solid Nb(C5H4tBu)2Cl2, molecular crystal, space group P212121, 4 formula units per primitive cell | rev-vdW-DF2 | mean Nb-Cl bond length: 2.481 Å | mean Nb-C bond length: 2.423 Å | shortest intermolecular Cl-H contact: 2.50 Å | shortest intermolecular C-H contact: 2.67 Å | shortest intermolecular H-H contact: 2.10 Å